Calculated properties

| Compound | System | Functional | Remark | Result |
|---|---|---|---|---|
| 5-atom Mg cluster on the Ru(0001) surface | no reaction with the surface | DFT (PBEsol) | the same calculation in r2SCAN+rVV10 missed its lab check | energy change on going from the flat-lying to the heaped or upright form 1.03 eV |
| HF-mediated aqueous cleavage, with H₃O⁺, of the Si-Si bond of Si(OH)F-Si on a cage edge, in a ten-atom silicon cluster model capped with H mimicking a (100) face | 1 M pre-complexed etchant, +3 explicit H2O, associative route | ωB97M-V/C-PCM//B3LYP-D4 | this method missed its lab check; in ωB97M-V/SMD it lies below a neighboring minimum, so is no barrier from that side | Gibbs free energy change at 25 °C from the separated reactants to the third transition state (2 H transfers) 88.6 kJ mol⁻¹ |
| Mo(CO)₆* → Mo(CO)₅* + CO* on Si-terminated Mo₅Si₃(110) | - | r2SCAN+rVV10//rev-vdW-DF2 | the same calculation in rev-vdW-DF2 missed its lab check | transition-state energy relative to the adsorbed reactant 0.58 eV; apparent activation barrier, referenced to the gas-phase reactant 0.16 eV |
| NH₂-, OH- and NH-terminated amorphous Si₂N₂O (1.7, 3.4 and 3.4 per nm², respectively) | O atom (bonded to N of the surface) of reacted O2 (split into O (on N) and O (on Si)), at a coverage of 0.85/nm² | r2SCAN ΔSCF on r2SCAN+rVV10 geometries | its lab check passed, but had no case like this; one small patch, and a learned potential made the glass; the surface is metastable, as it has a lower form; other products may be lower; less sure, as electrons probably drifted into a level that the hole pulls down | binding energy Eb of the oxygen 1s level with respect to the vacuum level of the surface without adsorbates (calibrated to one measured line) 537.97 eV; oxygen 1s core-electron binding energy shift (ΔCEBE) from the same level in the substrate 1.61 eV; final-state component of the O 1s CLS (referenced to the substrate line) -1.04 eV |
| GaN(101̄0)-supported Fe_3 cluster (bare support) | no reaction with the surface | r2SCAN+rVV10 | this method missed its lab check | energy change on going from the flat-lying to the heaped or upright form 1.04 eV |
| NiF2(110) | reaction Ni* + PMe3(g) → Ni(PMe3)* at a top Ni atom (originally bonded to 5 F), 1.20 nm² cell | rev-vdW-DF2//r2SCAN+rVV10 | not checked against measurements | reaction energy of ligand uptake -2.17 eV |
| amorphous HfSiO4 | reaction Hf-O + H2S → Hf-SH + H-O of one molecule with one Hf-O bond, lowest found in a search over such bonds | r2SCAN+rVV10 | this method missed its lab check on reaction energies; a learned potential made the glass; the search is unsure in glasses with a metal; the attacked bond doesn't fully break | energy of the product minus that of the free molecule plus the empty glass -1.15 eV |
| a-GaZnO (Ga:Zn = 5:1) | H atom (of a hydroxyl; nearest O at 0.967 and 2.25 Å; its O has Ga at 1.89 Å (which has 4 O), Ga at 2.10 Å (6 O)) at interstitial H (charge -1; as a hydroxyl; nearest metals Ga at 2.4 Å, Ga at 2.5 Å, Ga at 2.8 Å, Ga at 3.0 Å and Ga at 3.2 Å) | r2SCAN meta-GGA | such values missed their lab check, which had only other elements; a learned potential made the glass; metals trap two of the electrons; includes a lasting rearrangement of the glass | NQCC C_Q for ²H 0.294 MHz; asymmetry parameter of the nuclear quadrupole interaction 0.08 |